A Ga atom (bonded to 4 O; 3.93 Å from the defect) at an O vacancy holding one H (charge -1; as H on metal; the missing O was bonded to 1 In and 2 Ga; nearest metals Ga at 1.5 Å, In at 1.6 Å, Ga at 2.3 Å, Ga at 3.3 Å and In at 3.4 Å) in amorphous In-Ga oxide (In:Ga = 1:2) was studied in DFT (r2SCAN) (remark: not checked against measurements; a learned potential made the glass; metals trap two of the electrons, and in HSE06 such forms are almost never as stable as charge +1; without the cell's charged background, about 0.2 eV higher per unit of positive charge; with the core hole its sign may differ), where its initial-state Ga 1s binding-energy shift (relative to its element's mean in the defect-free film) equals 0.42 eV and its initial-state Ga 1s binding-energy shift (relative to the same atom without the defect) equals 0.04 eV.